## LiLa₄PdO₈ (Cmmm)
r²SCAN results
effective mass of electrons: 3.70 m₀

## C₁₀H₈N₆ (P2₁)
r²SCAN+rVV10 results
⟨V_Bader⟩(C): 9.7 Å3
⟨V_Bader⟩(H): 5.4 Å3
⟨V_Bader⟩(N): 13.4 Å3

## Rb2Er2PaS6 (C2/m)
r²SCAN+rVV10 results
volume per atom: 29.1 Å3/atom

## BaCaPb (Pnma)
r²SCAN results
me* along b: 0.14 m₀
electron effective mass along c: 0.56 m₀
electron mass parallel to the a-axis: 0.88 m₀